First-principles data

compound & system & method & max. displacement in the slab as the Si2HCl3 group gets clear [Å] \\
\hline
bare p(2×2) buckled-dimer (100) surface of silicon modified by adding 6.8 HCl per square nanometer & recoil ejection of Si2HCl3 from the surface, single 23.22 eV recoil event, entire Si2HCl3 fragment knocked perpendicularly away from the surface, initially held by 2 Si–Si bonds with its Si atom 3.16 Å lower than the highest atom, lateral cell area 1.18 nm², 0 K & r2SCAN molecular dynamics & 0.44 \\